First-principles data

| Formula | Space group | Case | Method | Result |
|---|---|---|---|---|
| ordered Sr0.25Ca0.75O | C2/m | temperature: 300 | DFT-HSE06 | κ_L,c (300 K, BTE, HSE06) 6.28 W/m·K |
| SrCaSi | Pnma | - | derived from AMSET without the carriers' screening of phonons (r²SCAN's bands fitted to HSE06's, with spin-orbit coupling), and from the phonons' Boltzmann equation (r²SCAN) | maximum p-type thermoelectric figure of merit at 900 K (κ_L scaled from 300 K) 0.5 |
| MgZnTeS | R3m | temperature: 300, grain: 20, mass of: S, mass: 79.0 | Boltzmann equation in r²SCAN+rVV10, with S's mass set to 79 | orientationally averaged lattice thermal conductivity κ_lat with boundary scattering in 20 nm grains and the mass of one element changed (r²SCAN-BTE, T = 300 K) 3.71 W/m·K |
| SrV4O10 | P-1 | - | r²SCAN+U | modulus of elasticity in shear 46 GPa; elastic modulus (E) 119 GPa |
| ordered Sc0.25Al0.75N | Cm | - | PBEsol, with HSE06's band energies | τ_m (electrons) 110 fs; electron mobility μ_e along the most favorable axis, from full electron–phonon matrix elements 780 cm²/(V s); absolute value of the Seebeck coefficient S at n = 10¹⁸ cm⁻³ (n-type, same model) 310 uV/K; electron density-of-states effective mass (HSE06) 0.32 m_0; weighted electron mobility μ(m*_DOS/m_e)^(3/2) 110 cm²/(V s) |
| CaAg6Ge2 | P-3m1 | - | r²SCAN+rVV10 | formation energy -0.10 eV per atom |
| LiCaAs | Pnma | - | vdW-DF-cx | atomic volume 20.2 Å3/atom |
| Cu2GeSe4 | I-42m | (213) slab | r²SCAN+rVV10 | surface energy per unit area 0.57 J/m^2 |